zinc-blende GaAs (space group F-43m), O on As's site next to Si on As's site, charge 0, atom: Si with 4 Ga at 2.34 to 2.40 Å, part of the defect | HSE06 ΔSCF on r2SCAN geometries (remark: such values missed their lab check; one k-point can split like atoms by about 0.3 eV; the frozen core may make Si's shifts 10 to 20% too large) | Si 2p binding energy minus that of silicon substituting for gallium in charge state +1 -2.65 eV
ZrO₂:Ce (12.5 cat%) in the monoclinic P21/c phase, epitaxially strained to the (001) plane of the polar phase at -2% biaxial strain, in its own lowest-energy orientation, single Zr₂₈Ce₄O₆₄ SQS | r2SCAN+rVV10 (remark: not checked against measurements; the monoclinic phase is strongly distorted) | minimum pseudocubic lattice parameter 5.010 Å | length of the middle pseudocubic axis 5.200 Å | pseudocubic long-axis length 5.455 Å
H-covered Si(001)-2×1 with rebonded SB steps, reaction SiHCl3(g) + H* → SiHCl2* + HCl(g) (exchange with a surface group; the two bonds swap partners) at a surface Si atom that is rebonded to a step, 4.73 nm² cell | transition-state theory on ωB97M-V//r2SCAN+rVV10 (remark: not checked against measurements) | log10 r (r in s⁻¹ per free site), from the gas phase at 1 Torr and 400 °C -10.6 | log10 r (r in s⁻¹ per free site), from the gas phase at 1 Torr and 600 °C -7.6 | log10 r (r in s⁻¹ per free site), from the gas phase at 1 Torr and 800 °C -5.6 | log10 r (r in s⁻¹ per free site), from the gas phase at 1 Torr and 1000 °C -4.3 | log10 of the rate constant in s⁻¹ from the adsorbed state at 400 °C -2.5 | log10 of the rate constant in s⁻¹ from the adsorbed state at 600 °C 1.1
a-InGaZnO₄ (low density, 4.75 g/cc), Ga atom (with a share of the trapped electrons; neighbours O at 1.89, 1.90 and 1.91 Å; nearest metal Zn at 2.49 Å; 3.44 Å from the defect) at interstitial H (charge -1; as a hydroxyl; nearest metals In at 2.5 Å, Zn at 2.6 Å, In at 2.8 Å, Zn at 2.8 Å and Zn at 2.8 Å) | HSE06 ΔSCF on r2SCAN geometries (remark: not checked against measurements; a learned potential made the glass; metals trap two of the electrons, and in HSE06 such forms are almost never as stable as charge +1; includes a lasting rearrangement of the glass; without the cell's charged background, about 0.2 eV higher per unit of positive charge) | ΔEB(Ga 2p) with respect to the pristine-film Ga average -1.18 eV
the gas-phase reaction Nb(NtBu)Br3 → Nb(NtBu)Br2 + Br | ωB97M-V//PBE0-D3(BJ) (remark: not checked against measurements) | BDE_298 362.8 kJ/mol | Gibbs energy change on reaction at 298 K and 1 bar 314 kJ/mol | Gibbs energy change on reaction at 500 K and 1 bar 279 kJ/mol | Gibbs energy change on reaction at 700 K and 1 bar 245 kJ/mol
gaseous InCl3(NCMe), name: (acetonitrile)trichloroindium | ωB97X-D3(BJ) | vibrational zero-point energy 1.377 eV
IrF₅···HF product complex formed by gas-phase abstraction from IrF₆ by atomic hydrogen, on the triplet surface | ωB97M-V//ωB97X-D3(BJ) (remark: not checked against measurements; strong spin-orbit coupling is left out) | enthalpy minus the summed enthalpies of the isolated reactants, all at 298 K -353.7 kJ/mol
B-Ta₂O₅, Ag in an interstitial position (Agᵢ) | G0W0 from r2SCAN + r2SCAN relaxation energies (remark: a lower state may be missing; less sure for a partly filled d or f shell; an unsure finite-size correction; the carriers may be the host's own; a charge may not be stable; the host's gap is unsure; not converged with the cell's size; not checked against measurements) | (+5/+4) charge transition level above the VBM 0.21 eV
Cl dopant at the O site of amorphous In-Ga-O with cation ratio In:Ga = 1:5, n-type limit (EF at the CBM), ½Cl₂ and ½O₂ reservoirs, O site with pre-defect bonds to Ga of 1.89, 1.93, 2.06 and 2.28 Å | hybrid DFT (HSE06) (remark: a learned potential made the glass; not checked against measurements; one site in one model; includes a lasting rearrangement of the glass) | formation energy of the defect in the -1 charge state 3.32 eV
gaseous W(SiMe3)F5, name: pentafluoro(trimethylsilyl)tungsten | ωB97M-V without VV10//ωB97X-D3(BJ) (remark: not checked against measurements) | rotationally averaged electronic polarisability in the static limit 16.6 Å3
clean NiAl(110) surface, F atom (in F5W; bonded to W, and to Al of the surface; F-W 2.12 Å, F-surface Al 1.83 Å) of reacted WF6 (split into F5W (on Al and Ni) and F (on Al)), 1.08 nm⁻² coverage | r2SCAN+rVV10 (remark: other products may be lower) | height above the topmost non-hydrogen atom of the adsorbate-free surface 2.1 Å
gallium zinc oxide (amorphous, 1 Ga per 1 Zn), O atom (neighbours Ga at 1.83 Å (which has 3 O), Ga at 1.84 Å (4 O), Zn at 2.00 Å (4 O); 3.09 Å from the defect) at an O vacancy (charge +1; the missing O was bonded to 2 Ga and 1 Zn; nearest metals Ga at 1.8 Å, Ga at 1.9 Å, Zn at 2.6 Å, Ga at 3.5 Å and Ga at 3.8 Å) | DFT (r2SCAN) (remark: not checked against measurements; a learned potential made the glass; this form is never the stable one in HSE06) | ¹⁷O isotropic hyperfine coupling constant -27.2 MHz | oxygen-17 principal hyperfine parameter A of smallest magnitude -18.4 MHz | principal ¹⁷O HFCC (middle in magnitude) -18.7 MHz | ¹⁷O HFC tensor principal value of greatest magnitude -44.6 MHz
bare W(110), reaction Hf(NMe2)4 → C8H23HfN4* + H* (by C-H scission; Hf(NMe2)4 = tetrakis(dimethylamido)hafnium) at a full inhibitor layer of ethanethiol (bound by EtSH → C2H5S* + ½ H2; 6.1 per nm²), 1.48 nm² cell | r2SCAN+rVV10 (remark: the inhibitors move aside, over an unknown barrier) | Bader partial charge on the reacting C atom in the transition-state structure 0.48 e | Bader partial charge on the reacting H atom in the transition-state structure -0.35 e
amorphous Si₃N₄, surface groups: 4.3 NH₂/nm² + 4.3 NH/nm², reaction N-H* + MoCl5 → N-MoCl4* + HCl at a full inhibitor layer of acetylacetone (enol) (bound by Hacac + NH2* → C5H7O2* + NH3; 3.4 per nm²), A = 1.16 nm², P = 10 Pa | transition-state theory on r2SCAN+rVV10 (remark: not checked against measurements; from a constrained structure, not a true saddle; its edge-sharing tetrahedra may be unusually reactive; one patch of a glass that a learned potential made; the final products' energy is unknown; the slab has a lower form; with estimated vibrations) | log10(r_net / s⁻¹) per site at 250 °C, competing reactions neglected -48.9 | log10(r_net / s⁻¹) per site at 400 °C, competing reactions neglected -38.4 | log10(r_net / s⁻¹) per site at 550 °C, competing reactions neglected -31.8
N on O's site in amorphous In2O3, at an O site originally bonded to In at 2.12 Å, In at 2.13 Å, In at 2.26 Å, In at 2.36 Å | DFT (r2SCAN) (remark: a learned potential made the glass; not checked against measurements, and a related check on crystals missed; one site in one model) | reaction energy Er for occupying the vacant O site from ½N₂ (charge state going from 0 to -1, electron chemical potential at the CBM, negative if downhill) 0.91 eV | reaction energy Er for occupying the vacant O site from ½N₂ (charge state going from +2 to -1, electron chemical potential at the CBM, negative if downhill) 1.64 eV
low-cristobalite SiO₂ (101) facet terminated by single silanols at 4.9/nm², C atom (in C9H24N3Zr; bonded to 3 H and N; 3.9 Å above the adsorbate-free surface's top heavy atom; one of 2 alike) of the adsorbed product of the step O-H* + Zr(NEtMe)4 → O-Zr(NEtMe)3* + HNEtMe, 0.61 nm⁻² coverage | PBEsol ΔSCF on r2SCAN+rVV10 geometries (remark: its lab check passed, but had no case like this; the product may have lower forms) | EB(C 1s) (adsorbate-free surface E_vac = 0, calibrated to one experimental line) 290.64 eV